{"compound": "tetragonal Sn2Ni2NbSc(111) surface", "space_group": "I-42d", "system": "treated as non-magnetic", "method": "DFT-r2SCAN", "remark": "may be polar", "specific surface energy [J/m2]": 2.01}
{"compound": "trigonal Zr6N(11-23) surface", "space_group": "P-3m1", "method": "DFT-r2SCAN", "specific surface energy [J/m2]": 1.92}
{"compound": "tetragonal Zn3Sr2As2O2(118) surface", "space_group": "I4/mmm", "method": "DFT-r2SCAN", "specific surface energy [J/m2]": 0.82}
{"compound": "WAl5", "space_group": "P6322", "system": "(21-30) surface", "method": "DFT-r2SCAN", "specific surface energy [J/m2]": 1.71}
{"compound": "CaSiF6", "space_group": "R-3", "system": "(01-12) surface", "method": "DFT-r2SCAN", "specific surface energy [J/m2]": 0.41}
{"compound": "orthorhombic SnAu2SrS4(023) surface", "space_group": "C2221", "method": "DFT-r2SCAN", "remark": "perhaps lowered by a distortion", "specific surface energy [J/m2]": 0.31}
{"compound": "hexagonal Zr2Si(0001) surface", "space_group": "P-62m", "method": "DFT-r2SCAN", "specific surface energy [J/m2]": 1.91}
{"compound": "TaMnGe", "space_group": "P-62m", "system": "(20-21) surface", "method": "DFT-r2SCAN", "specific surface energy [J/m2]": 2.00}
{"compound": "Ca2TiRuO6", "space_group": "P21/c", "system": "(111) surface", "method": "DFT-r2SCAN", "specific surface energy [J/m2]": 1.33}
{"compound": "Ta4W", "space_group": "I4/m", "system": "(100) surface", "method": "DFT-PBEsol", "specific surface energy [J/m2]": 2.99}
{"compound": "triclinic RuCd3Hg8Te12(111) surface", "space_group": "P1", "method": "DFT-r2SCAN", "specific surface energy [J/m2]": 0.24}
{"compound": "half-Heusler SnRhTi(211) surface", "method": "DFT-PBEsol", "specific surface energy [J/m2]": 1.44}
{"compound": "monoclinic NbMg2N3(101) surface", "space_group": "C2/c", "method": "DFT-r2SCAN", "specific surface energy [J/m2]": 1.18}
{"compound": "rhombohedral SnGaO2(01-15) surface", "space_group": "R-3m", "method": "DFT-r2SCAN", "specific surface energy [J/m2]": 0.52}
{"compound": "monoclinic Al2GaN3(101) surface", "space_group": "Cm", "method": "r2SCAN+rVV10", "specific surface energy [J/m2]": 2.44}
{"compound": "monoclinic In3Cu3O8(100) surface", "space_group": "P21/c", "method": "DFT-r2SCAN", "remark": "may be polar", "specific surface energy [J/m2]": 1.24}